Calculated properties

## Hf3NiRhPdAl3 [P-6]
r2SCAN results
electronic density of states at the Fermi level N(EF): 0.30 per eV per atom

## scandium palladium arsenide (ScPdAs) [P63mc, No. 186]
r2SCAN results
electronic density of states at the Fermi level N(EF): 0.029 per eV per atom

## Ca-Cu-Ga compound Ca4CuGa [I422, No. 97]
r2SCAN results
electronic density of states at the Fermi level N(EF): 0.83 per eV per atom

## La-Zn-Ga compound LaZn2Ga2 [P4/nmm, No. 129]
r2SCAN results
electronic density of states at the Fermi level N(EF): 0.29 per eV per atom